Simulation summary

BaIn2Sn8 intermetallic (No. 12) by r2SCAN -> ε_2 at 0.5 eV excluding the intraband (Drude) term 100, ε_2 at 0.75 eV excluding the intraband (Drude) term 74, ε_2 at 1 eV excluding the intraband (Drude) term 64, ε_2 at 1.25 eV excluding the intraband (Drude) term 55, ε_2 at 1.5 eV excluding the intraband (Drude) term 42, ε_2 at 2 eV excluding the intraband (Drude) term 28
MgAu3Zn2 intermetallic (No. 65) by r2SCAN -> ε_2 at 3 eV excluding the intraband (Drude) term 5.1, ε_2 at 5 eV excluding the intraband (Drude) term 3.5
Sc3CoC4 (Immm) by r2SCAN -> ε_2 at 0.5 eV excluding the intraband (Drude) term 34, ε_2 at 0.75 eV excluding the intraband (Drude) term 14, ε_2 at 1 eV excluding the intraband (Drude) term 13, ε_2 at 1.25 eV excluding the intraband (Drude) term 15, ε_2 at 1.5 eV excluding the intraband (Drude) term 16, ε_2 at 2 eV excluding the intraband (Drude) term 18
Y8PSe4S3 (R-3m) by r2SCAN -> ε_2 at 3 eV excluding the intraband (Drude) term 2.3, ε_2 at 5 eV excluding the intraband (Drude) term 6.5
MgZr3 (P4/mmm) by r2SCAN -> ε_2 at 3 eV excluding the intraband (Drude) term 14, ε_2 at 5 eV excluding the intraband (Drude) term 6.3
HfNi4Pd intermetallic (No. 216) by r2SCAN -> ε_2 at 3 eV excluding the intraband (Drude) term 11, ε_2 at 5 eV excluding the intraband (Drude) term 10
Sc3Pt2Ga4 intermetallic (No. 12) by r2SCAN -> ε_2 at 0.5 eV excluding the intraband (Drude) term 32, ε_2 at 0.75 eV excluding the intraband (Drude) term 20, ε_2 at 1 eV excluding the intraband (Drude) term 23, ε_2 at 1.25 eV excluding the intraband (Drude) term 29, ε_2 at 1.5 eV excluding the intraband (Drude) term 32, ε_2 at 2 eV excluding the intraband (Drude) term 19
Au12In3Al intermetallic (No. 123) by r2SCAN -> ε_2 at 0.5 eV excluding the intraband (Drude) term 38, ε_2 at 0.75 eV excluding the intraband (Drude) term 9.2, ε_2 at 1 eV excluding the intraband (Drude) term 6.4, ε_2 at 1.25 eV excluding the intraband (Drude) term 12, ε_2 at 1.5 eV excluding the intraband (Drude) term 13, ε_2 at 2 eV excluding the intraband (Drude) term 10
NbWMo intermetallic (No. 42) by r2SCAN -> ε_2 at 0.5 eV excluding the intraband (Drude) term 52, ε_2 at 0.75 eV excluding the intraband (Drude) term 45, ε_2 at 1 eV excluding the intraband (Drude) term 34, ε_2 at 1.25 eV excluding the intraband (Drude) term 34, ε_2 at 1.5 eV excluding the intraband (Drude) term 31, ε_2 at 2 eV excluding the intraband (Drude) term 25
MgSn intermetallic (No. 38) by r2SCAN -> ε_2 at 0.5 eV excluding the intraband (Drude) term 121, ε_2 at 0.75 eV excluding the intraband (Drude) term 73, ε_2 at 1 eV excluding the intraband (Drude) term 46, ε_2 at 1.25 eV excluding the intraband (Drude) term 39, ε_2 at 1.5 eV excluding the intraband (Drude) term 33, ε_2 at 2 eV excluding the intraband (Drude) term 15
Hf2CuAl (Amm2) by r2SCAN -> ε_2 at 3 eV excluding the intraband (Drude) term 9.0, ε_2 at 5 eV excluding the intraband (Drude) term 9.5
Hf2ZrCo3 intermetallic (No. 65) by r2SCAN -> ε_2 at 3 eV excluding the intraband (Drude) term 19, ε_2 at 5 eV excluding the intraband (Drude) term 13
YNiAl5 (P4/mmm) by r2SCAN -> ε_2 at 3 eV excluding the intraband (Drude) term 20, ε_2 at 5 eV excluding the intraband (Drude) term 9.0
dysprosium silver silicide DyAgSi (No. 189) by r2SCAN -> ε_2 at 3 eV excluding the intraband (Drude) term 20, ε_2 at 5 eV excluding the intraband (Drude) term 7.7
Cu5Sn (F-43m) by r2SCAN -> ε_2 at 0.5 eV excluding the intraband (Drude) term 126, ε_2 at 0.75 eV excluding the intraband (Drude) term 34, ε_2 at 1 eV excluding the intraband (Drude) term 14, ε_2 at 1.25 eV excluding the intraband (Drude) term 8.0, ε_2 at 1.5 eV excluding the intraband (Drude) term 13, ε_2 at 2 eV excluding the intraband (Drude) term 17
scandium zirconium telluride ScZr2Te4 (No. 12) by r2SCAN+rVV10 -> ε_2 at 3 eV excluding the intraband (Drude) term 8.5, ε_2 at 5 eV excluding the intraband (Drude) term 9.7